First-principles data

TaGd2O5 (Pnma) | r²SCAN | theoretical density 8.45 g/cm3 | decomposition energy ΔEd (compound minus competing phases) 122 meV/atom | cohesive energy Ec 7.18 eV per atom
AlNi4Si3 (R3) | r²SCAN | theoretical density 6.39 g/cm3 | decomposition energy ΔEd (compound minus competing phases) 39 meV/atom | cohesive energy Ec 5.02 eV per atom
NiMgCuO4 (P-1) | r2SCAN+U | V/N 10.0 Å^3/atom
(041)-oriented CoTa3B3 surface (Cmcm) | r²SCAN | γ_surf 3.56 J m-2
ordered Cs0.125K0.75Na0.125Ge0.75Si0.25 (Pa-3) | r²SCAN | V/N 33.0 Å^3/atom
GaTaNi2 (Fm-3m) | the RPA on the bulk modulus (on r2SCAN's orbitals) | bulk modulus K calculated within the RPA 201 GPa
VMg2Se4F (C2/m) | r2SCAN+rVV10 (remark: the magnetic order is undecided) | total magnetic moment per atom 0.27 μ_B/atom
ScNiSbO5 (Cc) | r2SCAN+U | maximum magnetic moment on an individual atom 1.69 μB | saturation magnetisation μ_0M_s 0.00 T | energetic preference for ferromagnetism over the lowest-lying alternative ordering -1.5 meV per magnetic atom